First-principles data

We ran r²SCAN on tetragonal Ruddlesden-Popper Sr$_3$Hf$_2$O$_7$ (remark: doubtful: it includes the strain energy of another functional's geometry) and found that its E$_f$ is -3.60 eV atom⁻¹. When ZrS2 (space group P42/nmc) is calculated with PET-MAD-S 1.6+D3(BJ) (machine-learned potential), the E$_f$ is -1.67 eV atom⁻¹. In experiments on ZrS2 (P-3m1), the formation enthalpy is -138 kcal/mol (298 K). When magnesium antimonide (MgSb$_2$) (space group I4/mmm) is calculated with LAK (remark: doubtful: it includes the strain energy of another functional's geometry), the E$_f$ is 0.21 eV atom⁻¹. We ran PBEsol+D3(BJ) on indium copper oxide (In$_3$Cu$_5$O$_4$) (space group P2) (remark: doubtful: it includes the strain energy of another functional's geometry) and found that its E$_f$ is -0.37 eV atom⁻¹. We ran GGA-PBE on silver barium gallium fluoride (AgBaGaF$_6$) (space group P312) and found that its E$_f$ is -2.69 eV atom⁻¹. We ran GGA-PBE on Mo$_2$Ni$_3$Sn intermetallic (space group P6$_3$/mmc) and found that its E$_f$ is 0.04 eV atom⁻¹. When Na4Au2CS (space group Amm2) is calculated with PW91, the E$_f$ is -0.18 eV atom⁻¹. When ordered GaAs$_{0.5}$Sb$_{0.5}$ (space group P3m1) is calculated with WC, the E$_f$ is -0.19 eV atom⁻¹.